First-principles data

W self-diffusion along the Σ7 (321)[-111] symmetric tilt grain boundary in bcc W / GGA-PBEsol (remark: the same calculation in r2SCAN missed its lab check) / migration barrier of the W vacancy (along [-111]): 1.54 eV / migration barrier of the W vacancy (along [1-45]): 1.75 eV / migration barrier of the W self-interstitial (along [-111]): 0.72 eV / migration barrier of the W self-interstitial (along [1-45]): 3.56 eV